Simulation summary

| Formula | Space group | Case | Theory | Remark | Specific surface energy [J m⁻²] |
|---|---|---|---|---|---|
| hexagonal ZrCu₂Sn | P6₃/mmc, hexagonal | (101̄0)-oriented surface, d_slab = 3.7 Å | MACE-MPA-0 (machine-learned potential) | - | 1.50 |
| monoclinic YS₂ | P2₁/c, monoclinic | (001)-oriented surface, d_slab = 7.7 Å | optB86b-vdW | doubtful: it includes the strain energy of another functional's geometry | 0.89 |
| monoclinic AuSn₃Sb | P2₁/c, monoclinic | (010)-oriented surface, d_slab = 6.7 Å | PET-OMat-S (machine-learned potential) | - | 0.25 |
| trigonal K₂AgCoH₆ | P3̄m1, trigonal | (112̄0)-oriented surface, d_slab = 11.2 Å | HSE06 | - | 0.31 |